IrO6Rh2 (Pnnm), 193Ir Mössbauer spectrum; DFT-r2SCAN; ΔEQ(Ir): -4.65 mm/s; electric field gradient Vzz at Ir: -26.9 ×10²¹ V/m²; ηQ(Ir): 0.88
Au2La6NPd (P2_1/c), 197Au Mössbauer spectrum; DFT-r2SCAN; ΔEQ(Au): 1.93 mm/s; electric field gradient Vzz at Au: 16.4 ×10²¹ V/m²; ηQ(Au): 0.84
IrSe2 (iridium diselenide) (P-1), 193Ir Mössbauer spectrum; r2SCAN+rVV10; ΔEQ(Ir): -3.27 mm/s; electric field gradient Vzz at Ir: -21.1 ×10²¹ V/m²; ηQ(Ir): 0.18
GeHoIr (Pnma), 193Ir Mössbauer spectrum; DFT-r2SCAN; ΔEQ(Ir): 2.44 mm/s; electric field gradient Vzz at Ir: 14.0 ×10²¹ V/m²; ηQ(Ir): 0.92